First-principles data

Crystal & Symmetry & Case & Theory & Remark & Result \\
\hline
CdHg3ZnSe5 & No. 160 & - & AM05 & - & formation energy from the elements -0.4 eV atom⁻¹ \\
InAlBAs3 & No. 156 & - & DFT (LDA) & - & θD from elastic constants 336.9 K \\
CsRbNa2Cd2O4 & No. 8 & - & DFT (PBEsol) & - & volume 19 Å3/atom \\
Rb2TlInO4 & No. 10 & +2% equibiaxial strain in (010), other strain components zero & DFT (PBEsol) & doubtful & low-frequency dielectric constant 14 \\